First-principles data

- tetragonal AgCuCdSiSe₄ (I-4), Cu vacancy defect (Vac_Cu), under the most favorable growth conditions for the defect: r2SCAN with HSE06 band edges charge-state 0 formation energy (EF at the VB maximum) 0.80 eV, charge-state -1 formation energy (EF at the VB maximum) 0.87 eV